Calculated properties

We ran hybrid DFT (HSE06) on Ga2NAs (space group P3m1) (-1.2% biaxial strain in the (0001) plane) and found that its calculated energy gap is 0.00 eV.
We ran DFT-PBEsol on WCrO6 (space group Cmm2) (+3.6% shear strain between [010] and [001]) and found that its calculated energy gap is 0.86 eV.
When HfZrO4 (space group P-4m2) (-1.2% biaxial strain in the (001) plane) is calculated with HSE06@PBE, the calculated energy gap is 6.36 eV.
We ran PW91 on Pb2STe (space group P4/nmm) and found that its calculated energy gap is 0.32 eV.
When TaNb2Se6 (space group C2/m) (+1.5% biaxial strain in the (001) plane) is calculated with PBE+D3(BJ), the calculated energy gap is 0.00 eV.
We ran HSE06@PBE on KLaZr2O6 (space group I-42m) (-3.6% biaxial strain in the (001) plane) (remark: doubtful: the pseudopotential, basis or grid may have caused an error) and found that its calculated energy gap is 5.97 eV.
When In3GaN4 (space group P3m1) (+1.6% uniaxial strain along [0001], other dimensions held) is calculated with hybrid DFT (HSE06), the calculated energy gap is 0.73 eV.
When Sc3Ge2Cl (space group P-3m1) is calculated with DFT-PBEsol, the calculated energy gap is 0.00 eV.
When ScAlP2 (space group P3m1) (at 4 GPa) is calculated with GW (G₀W₀@PBE), the calculated energy gap is 2.50 eV.
When HgZnS2 (space group P3m1) (-1.6% uniaxial strain along [0001]) is calculated with PBEsol+U, the calculated energy gap is 0.31 eV.
When HfZr3C4 (space group C2/m) (+3% biaxial strain in the (010) plane, other dimensions held) is calculated with DFT-PBE, the calculated energy gap is 0.00 eV.
When InBSeF4 (space group F-43m) is calculated with DFT-PBEsol, the calculated energy gap is 0.00 eV.
When HfTaNbC3 (space group P3m1) (-1% uniaxial strain along [0001]) is calculated with DFT-PBE, the calculated energy gap is 0.00 eV.
We ran PBE0@PBE on W4Se7Te (space group P3m1) (+3% biaxial strain in the (0001) plane, other dimensions held) and found that its calculated energy gap is 1.57 eV.
When a free-standing 2D crystal of WS2 (+0.5% uniaxial strain in its plane, at right angles to a shortest lattice vector) is calculated with HSE06@PBE, the calculated energy gap is 2.46 eV.
We ran DFT-PBE on Lu6ZnInC2 (space group P4/mmm) and found that its calculated energy gap is 0.00 eV.